At the r²SCAN level, cubic Ru$_4$NiPd$_3$P$_4$ [P$\bar{4}$3m, cubic] (remark: without LO-TO splitting) shows a maximum zone-center phonon frequency (no LO-TO splitting) of 418 cm-1.